DFT results

When zirconium on the bismuth site (ZrBi) in Bi1 Sb1 Te3 (P2/m) (ordered phase of the alloy) is calculated with DD-RSH-CAM + a hydrogenic model with r²SCAN's band mass (remark: an unsure finite-size correction; spin-orbit coupling matters here, and is left out; less sure for a partly filled d or f shell; this method missed its lab check), the (+1/0) level relative to the valence band maximum is 0.46 eV and the (+1/0) level's depth below the conduction band minimum is 0.00 eV.
We ran DD-RSH-CAM on arsenic on the oxygen site (AsO) in tausonite (SrTiO₃) (remark: an unsure finite-size correction; this method missed its lab check) and found that its (+5/+3) level relative to the valence band maximum is 2.74 eV and its (+5/+3) level's depth below the conduction band minimum is 1.53 eV.
When yttrium on the zinc site (YZn) in O1 Zn1 is calculated with HSE06 + a hydrogenic model with r²SCAN's band mass (remark: the host's gap may be too narrow; this method missed its lab check), the (+1/0) level relative to the valence band maximum is 2.51 eV and the (+1/0) level's depth below the conduction band minimum is 0.03 eV.
When free-standing single layer of 1T-ZrS₂ with one adsorbed fluorine atom is calculated with dielectric-dependent range-separated hybrid r²SCAN (remark: a shallow level, mostly set by the cell's size; depends on the cell's size; one charge is never the lowest in HSE06 (negative U); such values missed their lab check), the (0/−1) level relative to the valence band maximum is 0.63 eV, the (0/−1) level's depth below the conduction band minimum is 2.23 eV and the defect level ε(0/-1) with respect to the vacuum level is -6.88 eV.
We ran HSE06 on N on Si's site in diamond cubic Si (Fd-3m) (net spin 0 μB at charge +1 and 1 μB at charge 0) and found that its (+1/0) level relative to the valence band maximum is 0.47 eV and its (+1/0) level's depth below the conduction band minimum is 0.67 eV. As measured, Si (Fd-3m) has a defect level below the conduction band of 45 meV (for N, donor, 1s(A1) ground state) and a defect level below the conduction band of 0.33 eV (for N, donor, off-center substitutional site).
When a boron interstitial (Bᵢ) in monoclinic HfO₂ (P2₁/c) (μ_tot(q = +3) = 0 μB, μ_tot(q = +2) = 1 μB, q = +3 in a metastable atomic configuration) is calculated with DD-r²SCAN (remark: one charge is never the lowest (negative U)), the (+3/+2) level relative to the valence band maximum is 4.57 eV and the (+3/+2) level's depth below the conduction band minimum is 2.01 eV.
We ran G0W0 from r²SCAN + r²SCAN relaxation energies on iridium on the aluminum site (IrAl) in Al7 In1 N8 (Cm) (ordered alloy, Wyckoff position 4b, coordinated by 4 N at an average distance of 1.90 Å) (remark: spin-orbit coupling matters here, and is left out; less sure for a partly filled d or f shell; the host's gap may be too narrow; not converged with the cell's size; not checked against measurements) and found that its (+2/+1) level relative to the valence band maximum is 1.47 eV.
We ran rev-vdW-DF2 on an interstitial S atom located within the sheet of suspended single-layer Janus 2H-WSSe (remark: the same atoms are lower as another defect; such values missed their lab check) and found that its (+2/+1) level relative to the valence band maximum is -0.63 eV, its (+2/+1) level's depth below the conduction band minimum is 2.37 eV, its defect level ε(+2/+1) with respect to the vacuum level is -6.27 eV, its (+1/0) level relative to the valence band maximum is 0.11 eV, its (+1/0) level's depth below the conduction band minimum is 1.63 eV and its defect level ε(+1/0) with respect to the vacuum level is -5.53 eV.
We ran dielectric-dependent range-separated hybrid r²SCAN on Hf-site Co in free-standing 1T-HfS₂ single layer (remark: such values missed their lab check) and found that its (+1/0) level relative to the valence band maximum is 0.65 eV, its (+1/0) level's depth below the conduction band minimum is 2.40 eV, its defect level ε(+1/0) with respect to the vacuum level is -6.84 eV, its (0/−1) level relative to the valence band maximum is 0.99 eV, its (0/−1) level's depth below the conduction band minimum is 2.07 eV and its defect level ε(0/-1) with respect to the vacuum level is -6.51 eV.
We ran r²SCAN+rVV10 on free-standing 2H-MoSe₂ monolayer with Mo replacing one Se atom and a neighbouring Se atom missing from the same plane (remark: such values missed their lab check) and found that its (+1/0) level relative to the valence band maximum is 0.24 eV, its (+1/0) level's depth below the conduction band minimum is 1.33 eV, its defect level ε(+1/0) with respect to the vacuum level is -5.34 eV, its (0/−1) level relative to the valence band maximum is 1.23 eV, its (0/−1) level's depth below the conduction band minimum is 0.34 eV and its defect level ε(0/-1) with respect to the vacuum level is -4.35 eV.
When nitrogen on the fluorine site (NF) in rutile MgF₂ is calculated with r²SCAN with HSE06 band edges (remark: an unsure finite-size correction; a charge may not be stable; the host's gap may be too narrow), the (+3/+2) level relative to the valence band maximum is 1.97 eV and the (+3/+2) level's depth below the conduction band minimum is 7.50 eV.
We ran DD-RSH-CAM on interstitial Si in zinc-blende GaP (F-43m) (remark: a lower state may be missing; the guest may have taken a host atom's site; a charge may not be stable; this method missed its lab check) and found that its (0/−1) level relative to the valence band maximum is 1.76 eV, its (0/−1) level's depth below the conduction band minimum is 0.55 eV, its (−1/−2) level relative to the valence band maximum is 1.81 eV and its (−1/−2) level's depth below the conduction band minimum is 0.50 eV.
When a ruthenium interstitial (Ruᵢ) in bixbyite In₂O₃ is calculated with HSE06 + a hydrogenic model with r²SCAN's band mass (remark: a lower state may be missing; less sure for a partly filled d or f shell; the host's gap may be too narrow; this method missed its lab check), the (+2/+1) level relative to the valence band maximum is 2.51 eV, the (+2/+1) level's depth below the conduction band minimum is 0.10 eV, the (+1/0) level relative to the valence band maximum is 2.58 eV and the (+1/0) level's depth below the conduction band minimum is 0.03 eV.
When osmium on the magnesium site (OsMg) in Mg1 O1 (charge-state-specific ground-state geometry) is calculated with HSE06 (remark: not checked against measurements), the (+2/+1) level relative to the valence band maximum is 2.50 eV, the pressure coefficient of ε(+2/+1) − E_V is -18 meV/GPa and the shift per unit pressure of the (+2/+1) trap depth measured from the conduction band edge, E_C − E_T is 82 meV/GPa.
We ran HSE06 on Te vacancy filled by O₂ in a freestanding 2H-MoTe₂ monolayer (remark: such values missed their lab check) and found that its (+1/0) level relative to the valence band maximum is -0.11 eV, its (+1/0) level's depth below the conduction band minimum is 1.68 eV, its defect level ε(+1/0) with respect to the vacuum level is -5.33 eV, its (0/−1) level relative to the valence band maximum is 1.32 eV, its (0/−1) level's depth below the conduction band minimum is 0.25 eV and its defect level ε(0/-1) with respect to the vacuum level is -3.89 eV.
When tantalum on the silicon site (TaSi) in zinc-blende SiGe (ordered phase of the alloy, minimum-energy defect configuration at each q) is calculated with DD-r²SCAN (remark: not checked against measurements), the (0/−1) level relative to the valence band maximum is 0.55 eV, the pressure coefficient of ε(0/-1) − E_V is 2 meV/GPa and the shift per unit pressure of the (0/-1) trap depth measured from the conduction band edge, E_C − E_T is -19 meV/GPa.
When platinum on the gallium site (PtGa) in Ga1 N1 (charge-state-specific ground-state geometry) is calculated with HSE06 (remark: not checked against measurements), the (0/−1) level relative to the valence band maximum is 2.40 eV, the pressure coefficient of ε(0/-1) − E_V is 3 meV/GPa and the shift per unit pressure of the (0/-1) trap depth measured from the conduction band edge, E_C − E_T is 35 meV/GPa.
When C on Se's site beside a vacancy of Se in the same plane in free-standing monolayer 2H-WSe2 is calculated with r²SCAN+rVV10 (remark: such values missed their lab check), the (+1/0) level relative to the valence band maximum is -0.27 eV, the (+1/0) level's depth below the conduction band minimum is 1.97 eV, the defect level ε(+1/0) with respect to the vacuum level is -5.62 eV, the (0/−1) level relative to the valence band maximum is 0.97 eV, the (0/−1) level's depth below the conduction band minimum is 0.73 eV and the defect level ε(0/-1) with respect to the vacuum level is -4.37 eV.
We ran r²SCAN with HSE06 band edges on gadolinium on the silicon site (GdSi) in α-quartz SiO₂ (remark: a charge may not be stable; an unsure finite-size correction; the carriers may be the host's own; the host's gap may be too narrow; the carriers probably lie mostly on the host's atoms; this method missed its lab check; 4f levels left out) and found that its (+3/+2) level relative to the valence band maximum is 0.17 eV and its (+3/+2) level's depth below the conduction band minimum is 7.62 eV.
When nickel on the zirconium site (NiZr) in tetragonal ZrO₂ is calculated with DD-RSH-CAM (remark: less sure for a partly filled d or f shell; this method missed its lab check), the (−2/−4) level relative to the valence band maximum is 6.23 eV and the (−2/−4) level's depth below the conduction band minimum is 0.44 eV.
When N vacancy filled by CH₃ in a freestanding h-BN monolayer is calculated with HSE06 (remark: the carrier is lower when delocalised; the same atoms are lower as another defect; one charge is never the lowest in HSE06 (negative U); such values missed their lab check), the (+1/0) level relative to the valence band maximum is -0.84 eV, the defect level ε(+1/0) with respect to the vacuum level is -7.40 eV, the (0/−1) level relative to the valence band maximum is 6.55 eV and the defect level ε(0/-1) with respect to the vacuum level is -0.02 eV.
When a rhodium interstitial (Rhᵢ) in α-Al₂O₃ (R3̄c) (μ_tot(q = +3) = 0 μB, μ_tot(q = +2) = 1 μB, q = +2 in a metastable atomic configuration) is calculated with r2SCAN (remark: this method missed its lab check), the (+3/+2) level relative to the valence band maximum is 2.97 eV and the (+3/+2) level's depth below the conduction band minimum is 4.18 eV.
We ran G0W0 from r²SCAN + r²SCAN+rVV10 relaxation energies on a silicon interstitial (Siᵢ) in wurtzite CdS (P6₃mc) (remark: a lower state may be missing; a charge may not be stable; not converged with the cell's size; not checked against measurements) and found that its (+1/0) level relative to the valence band maximum is 2.00 eV.
When V_Sn in free-standing monolayer 1T-SnS₂ is calculated with dielectric-dependent range-separated hybrid r²SCAN (remark: the same atoms are lower as another defect; such values missed their lab check), the (+2/0) level relative to the valence band maximum is 1.13 eV, the (+2/0) level's depth below the conduction band minimum is 2.46 eV and the defect level ε(+2/0) with respect to the vacuum level is -6.90 eV.
We ran r2SCAN on interstitial O in amorphous Ga-Zn oxide (Ga:Zn = 2:1) (at a site where it rests at charge 0 as a peroxide ion, with O bonded to Ga at 1.94 Å, Ga at 1.96 Å, and O bonded to Ga at 1.89 Å, Zn at 2.33 Å) (remark: a learned potential made the glass; not checked against measurements, and a related check on crystals missed; one site in one model) and found that its (0/−2) level relative to the valence band maximum is 0.14 eV.
When germanium atom replacing sulfur in a free-standing 2H-WS₂ monolayer is calculated with rev-vdW-DF2 (remark: such values missed their lab check), the (+1/0) level relative to the valence band maximum is -0.05 eV, the (+1/0) level's depth below the conduction band minimum is 1.91 eV, the defect level ε(+1/0) with respect to the vacuum level is -5.97 eV, the (0/−1) level relative to the valence band maximum is 1.18 eV, the (0/−1) level's depth below the conduction band minimum is 0.68 eV and the defect level ε(0/-1) with respect to the vacuum level is -4.75 eV.
When antimony on the tin site (SbSn) in ordered inverse spinel Zn₂SnO₄ (P4₁22) is calculated with DD-RSH-CAM + a hydrogenic model with r²SCAN's band mass (remark: the host's gap may be too wide; this method missed its lab check), the (+1/0) level relative to the valence band maximum is 4.75 eV and the (+1/0) level's depth below the conduction band minimum is 0.03 eV.
We ran r²SCAN+rVV10 with HSE06 band edges on magnesium on the arsenic site (MgAs) in monoclinic As₂Se₃ (P2₁/c) (occupying 4e with 3 Se neighbours at an average 2.42 Å) (remark: a charge may not be stable; this method missed its lab check) and found that its (+3/+1) level relative to the valence band maximum is 0.11 eV and its (+3/+1) level's depth below the conduction band minimum is 1.89 eV.
When an extra Zn atom in amorphous SiO2 of ordinary density, built by bond switching (mean over cells' lowest sites) is calculated with PBEsol on r²SCAN geometries (remark: not checked against measurements; the glass is a bond-switching model), the (+2/0) level relative to the valence band maximum is 2.13 eV.
We ran r²SCAN with HSE06 band edges on tungsten on the calcium site (WCa) in fluorite CaF₂ (remark: spin-orbit coupling matters here, and is left out; less sure for a partly filled d or f shell; the host's gap may be too narrow) and found that its (+2/+1) level relative to the valence band maximum is 5.62 eV, its (+2/+1) level's depth below the conduction band minimum is 3.82 eV, its (+1/0) level relative to the valence band maximum is 7.54 eV and its (+1/0) level's depth below the conduction band minimum is 1.91 eV.
When Si on N's site in β-Si3N4 (P63/m) (on the N site with 3 Si neighbours at a mean 1.73 Å, net spin 1 μB at charge 0 and 0 μB at charge -1, in a metastable form at charge -1) is calculated with HISS (remark: one charge is never the lowest (negative U); this method missed its lab check), the (0/−1) level relative to the valence band maximum is 4.82 eV and the (0/−1) level's depth below the conduction band minimum is 1.81 eV.
We ran HSE06 on Ti on Mo's site beside O on S's site in free-standing monolayer 2H-MoS2 (remark: such values missed their lab check) and found that its (−1/−2) level relative to the valence band maximum is 1.98 eV, its (−1/−2) level's depth below the conduction band minimum is 0.24 eV and its defect level ε(-1/-2) with respect to the vacuum level is -4.39 eV.